Simulation summary

hexagonal tantalum(III) nitride (TaN) in P-62m, Rh impurity, chemical potentials bounded by the elemental phases or spontaneous vacancy formation, competing compounds not considered | RPBE on r2SCAN geometries (remark: the same calculation in r2SCAN missed its lab check; may not be converged with the cell's size; this route is in doubt) | equilibrium activation energy for diffusion by the Ta vacancy mechanism, relative to its most stable site (Ta-rich limit): 5.34 eV | Q (V_Ta mechanism, equilibrium, N-rich, from the most stable site): 3.38 eV
trigonal ditantalum carbide (Ta₂C) in P-3m1, Ga impurity, chemical potentials bounded by the elemental phases or spontaneous vacancy formation, competing compounds not considered | optB86b-vdW on r2SCAN geometries (remark: the same calculation in r2SCAN missed its lab check) | equilibrium activation energy for diffusion by the Ta vacancy mechanism, relative to its most stable site (Ta-rich limit): 8.22 eV | Q (V_Ta mechanism, equilibrium, C-rich, from the most stable site): 7.22 eV
hexagonal tantalum disilicide (TaSi₂) in P6₂22, Pd impurity, chemical potentials bounded by the elemental phases or spontaneous vacancy formation, competing compounds not considered | optB86b-vdW on r2SCAN geometries (remark: the same calculation in r2SCAN missed its lab check; this route is in doubt) | equilibrium activation energy for diffusion by the Ta vacancy mechanism, relative to its most stable site (Ta-rich limit): 10.05 eV | Q (V_Ta mechanism, equilibrium, Si-rich, from the most stable site): 6.76 eV